First-principles data

Within PBEsol, a substitutional Re impurity at the Mg site (ReMg) in B1 MgO (defect charge of -1) is found to have an on-site IFC of Re (isotropic) of 23.9 eV/Å².